Simulation summary

DFT-r2SCAN gives Zr3O in Cmmm a resistivity at 300 K of 25 μΩ cm.